| Compound | Theory | Remark | Mass density [g/cm^3] | Elastic modulus [GPa] | Average coordination number | Average nearest-neighbor bond length [Å] | Energy of formation from the elements [eV per atom] |
|---|---|---|---|---|---|---|---|
| a-Sn0.13As0.5Te0.37 | r2SCAN+rVV10 | a learned potential made the glass | 5.467 | 24.3 | 2.80 | 2.694 | 0.0452 |